Simulation summary

* PbTiO3 crystallized in a perovskite lattice, coherently strained (110) film, biaxial ε∥ = +2%, P1 symmetry: DFT-LDA (remark: not checked against measurements; one mode may be slightly unstable) strain energy relative to the unstrained cell 59.7 meV per formula unit, average in-plane stress (tensile positive) 5.3 GPa
* clean β-Si3N4(0001) surface, Si atom (bonded to 2 H and 2 N, and to N of the surface) of intact adsorbed SiH2(NEt2)2, surface coverage 0.67 nm⁻²: HSE06 ΔSCF on r2SCAN+rVV10 geometries (remark: not checked against measurements; the surface is metastable, as it has a lower form; partly dissociated, with a bond stretched by over 18%; at best metastable, as a reacted form is lower) Si 2p3/2 chemical shift relative to Si bonded to 2 H and 2 N in gaseous bis(diethylamino)silane 0.65 eV
* Al3Y (P63/mmc), random distribution of aluminum vacancies, concentration 8% on the aluminum sublattice, 6.2 per 100 sites overall: r2SCAN on PBEsol geometries density of states at the Fermi level 0.39 states/(eV atom)
* α-quartz SiO2 (P3221), P on Si's site next to Sn on Si's site, net spin 0 μB at charge +1 and 1 μB at charge 0: HISS configuration-coordinate difference ΔQ between the q = +1 and q = 0 equilibrium geometries 6.80 amu^½ Å, largest atom displacement on changing charge state, +1/0 0.78 Å
* gaseous InO, name: indium monoxide: binary-encounter-Bethe (BEB) theory on G0W0 levels//ωB97X-D3(BJ) (remark: not checked against measurements) 10 eV total electron ionisation (EI) cross-section 0.0979 Å², 12 eV total electron ionisation (EI) cross-section 0.500 Å², 15 eV total electron ionisation (EI) cross-section 1.31 Å², 20 eV total electron ionisation (EI) cross-section 2.48 Å², 30 eV total electron ionisation (EI) cross-section 4.04 Å², 50 eV total electron ionisation (EI) cross-section 5.61 Å²
* B interface diffusion at the Cu(111) ∥ β-Si3N4(0001) CSL interface, 9:1 supercell match, relative rotation 0°, with the strain (-0.3% and -0.3%) applied to Si3N4: DFT (r2SCAN) (remark: this method missed its lab check; an idealized interface; a path might leave an antisite behind) diffusion barrier of interstitial B along [-101] 1.17 eV, diffusion barrier of interstitial B along [1-21] 1.17 eV
* clean (111)-oriented iridium surface, recoil ejection of Ir from the surface, θ = 25° from the outward normal, φ random over open azimuths, highest atom Ir with 9 Ir-Ir surface bonds, ER = 12.25 eV, 0.76 nm² cell, T = 0 K, one trajectory: r2SCAN molecular dynamics potential energy gained by the system at time 162.77 fs 8.41 eV, potential energy gained by the system at time 217.99 fs 9.07 eV, potential energy gained by the system at time 305.66 fs 9.14 eV
* TiAl (P4/mmm), freestanding [100]-oriented nanowire, 1.28 nm in diameter,, indices of the four-atom cell, 32 atoms per repeat, Al16Ti16: DFT (r2SCAN) (remark: magnetic here, unlike the bulk, perhaps spuriously) average change in bond distances from the unrelaxed bulk cut to the optimized geometry -1.1 %, maximum transverse internuclear separation d_max in the wire 11.5 Å
* am-InGaZnO4, Zn atom (neighbours O at 1.86, 1.99, 2.13 and 2.20 Å; nearest metal Ga at 2.91 Å; 2.14 Å from the defect) at an O vacancy (charge +2; the missing O was bonded to 2 Ga and 1 Zn; nearest metals Zn at 2.1 Å, Ga at 2.4 Å, Zn at 2.9 Å, Ga at 2.9 Å and In at 3.1 Å): DFT (r2SCAN) (remark: such values missed their lab check; a learned potential made the glass) ⁶⁷Zn quadrupole coupling C_Q (eQV_zz/h) -37.8 MHz, asymmetry ηQ of the quadrupole coupling tensor 0.72
* gas-phase ion-pair formation e⁻ + Si(NMe2)2(OH) → Si(NMe2)2⁺ + OH⁻ + e⁻: CCSD(T)//ωB97X-D3(BJ) (remark: not checked against measurements) thermochemical threshold at 0 K 9.18 eV
* Cl abstraction from adsorbed SiClOC(CH3)(CHC(CH3)(O)) to give adsorbed SiOC(CH3)(CHC(CH3)(O)) and adsorbed Cl on the Sc/Si-terminated ScSi(010) surface (axes c < a < b): RPBE//rev-vdW-DF2 (remark: the top lies below the separated reactants or products) intrinsic activation energy of the surface step, from the adsorbed reactant -0.03 eV
* Si(110) with one H on every top Si atom after H→I exchange of 0.8 per nm², surface area of 1.25 nm² per cell: RPBE//r2SCAN+rVV10 (remark: r2SCAN+rVV10 missed its lab check on level shifts) surface-modification-induced change in vacuum level relative to the electrostatic potential at the slab center 0.15 eV
* O interstitial in 5:1:6 (In:Ga:Zn) amorphous In-Ga-Zn oxide, site that relaxes to a peroxide ion in charge state 0, with one O bonded to two Zn at 1.97 and 1.99 Å and the second O to two In at 2.15 and 2.24 Å, EF = E_CBM, μ referenced to ½O2: DD-PBE0 (remark: a learned potential made the glass; not checked against measurements, and a related check on crystals missed; one site in one model; includes a lasting rearrangement of the glass) formation energy in charge state -2 -1.00 eV
* the aqueous cleavage of the Si-N bond of Si(CH3)(NH2)2-NHSiH3 (a cluster model of SiCN) by two HF, 3 further explicit waters, etchant at 1 mol/L, its parts already together, associative path: ωB97M-V/SMD//B3LYP-D4 (remark: this method missed its lab check) product complex (PC) electronic energy relative to infinitely separated reactants -184.4 kJ mol⁻¹
* the reaction AlClI2* → AlClI* + I* on Al-terminated Ni2Al3(10-11): rev-vdW-DF2 (remark: this method puts whole depositions too far uphill) reaction energy with each species adsorbed separately -0.07 eV
* an O vacancy near the interface of Al2O3 on Ga-terminated GaAs(001), 0.1 Å into the amorphous Al2O3 from interface 1, the upper cation-terminated (001) face of GaAs against Al2O3: HISS (remark: one site in one model; shallow levels aren't counted; includes a wider rearrangement of the stack; a lower structure may be missing) stable charge state q at EF = EV (GaAs) 2 e, stable defect charge state at EF = EC of GaAs 0.00 e